| formula | symmetry | theory | result |
|---|---|---|---|
| Mg₂IrGe₂ | No. 127 | r2SCAN meta-GGA | resistivity times mean free path along worst axis 36.3 ×10⁻¹⁶ Ω m² |
| YScNi₂ | No. 123 | r2SCAN meta-GGA | width of hyperbolic range 0.00 eV; mean interband ε2 from 800 to 2500 nm 15 |